Computed values

NaPrO<sub>2</sub> [No. 141]
functional: r²SCAN
static dielectric constant: 18.1

ordered Ga<sub>0.5</sub>Al<sub>0.5</sub>P [No. 160]
functional: r²SCAN
static dielectric constant: 10.5

AgFe<sub>2</sub>F<sub>8</sub> [No. 12]
functional: r2SCAN+U and HSE06
static dielectric constant: 8.7

BaCuPd<sub>2</sub>F<sub>8</sub> [No. 2]
functional: r2SCAN and HSE06
static dielectric constant: 6.4